Simulation summary

According to r²SCAN, Fe_Al at the perfect basal screw dislocation in aluminum nitride (AlN) [P6_3mc, No. 186] (Burgers vector 1/3⟨11-20⟩, line along ⟨11-20⟩, core structure: shuffle set, in the middle of a six-membered ring, one defect per 12.4 Å of line) has a distance from Fe to its nearest atom (in the bulk, charge 0) of 1.96 Å, a Löwdin charge of Fe (in the bulk, charge 0) of 1.58 e, a Hirshfeld moment of Fe (in the bulk, charge 0) of 3.89 μB and a relaxation volume (in the bulk, charge 0) of 2.6 Å³.